First-principles data

crystal & space group & theory & remark & enthalpy of mixing ΔH_mix from the P-3m1 end members Ba2Au and Sr2Au [meV atom⁻¹] \\
\hline
AuSrBa & #10 & DFT (PBEsol) & doubtful & 1.571 \\